DFT results

a defect-free In-O bonding site near the interface of an a-SiO2 film on a-InGaZnO4 (model 2) (0.4 Å into the amorphous SiO2 from interface 1, total charge 0, reaction: In-O + H2O → In-OH + H-O) was studied in r2SCAN (remark: one path at one site in one model; the bonds that change differ from those named; an end point may not be fully relaxed; not checked against measurements), where its transition-state energy relative to the isolated neutral site and gas-phase H2O equals 1.72 eV. Within RPBE, near-interface regular Al–O bond, a-Al2O3 on a-InGaZn4O7 (2.9 Å into the amorphous Al2O3 from interface 1, total charge 0, reaction: Al-O + H2O → Al-OH + H-O) (remark: one path at one site in one model; the bonds that change differ from those named; more than one step, with one saddle converged; not checked against measurements) is found to have a transition-state energy relative to the isolated neutral site and gas-phase H2O of 2.49 eV. Within HSE06, missing O atom near the interface of a Si4O5N2 film on Si(001) (0.3 Å into the amorphous Si4O5N2 from interface 1, total charge 0, reaction: Si-Si + H2O → Si-OH + H-Si) (remark: one path at one site in one model; an end point may not be fully relaxed; more than one step, with one saddle converged; not checked against measurements) is found to have a transition-state energy relative to the isolated neutral site and gas-phase H2O of 1.77 eV. Within r2SCAN, an O vacancy in the near-interface region of crystalline monoclinic HfO2(001) on amorphous SiO2 (2.2 Å into the amorphous SiO2 from interface 1, total charge 0, reaction: Si-Si + H2O → Si-OH + H-Si) (remark: one path at one site in one model; a route with other bond changes is lower; an end point may not be fully relaxed; may include a change elsewhere in the stack; not checked against measurements) is found to have a transition-state energy relative to the isolated neutral site and gas-phase H2O of 1.26 eV.